Computed values

When ordered Hf$_{0.5}$Ti$_{0.5}$Ge (No. 38) is calculated with MACE-MPA-0 (machine-learned potential) (remark: doubtful), the formation enthalpy is -0.46 eV per atom.